First-principles data

Formula  Symmetry  Method  First-shell ⟨d⟩ at the Fe site [Å]
Y2FeMoCSi2  Cm  r2SCAN  1.801